We ran SOGGA on a W-for-Nb substitution (W_Nb) (next to 3 C and 3 N) in TaNb2CN2 [P-6m2, #187] (1 in 16) (remark: doubtful: it includes the strain energy of another functional's geometry) and found that its substitution energy is 1.38 eV. When neutral antisite Hg on the Mg sublattice (Hg_Mg) in MgHgSe2 [I-42d, #122] (32-atom cell) is calculated with PBEsol0, the computed widest gap near the Fermi level is 1.927 eV and the computed gap between filled and empty levels is 1.927 eV.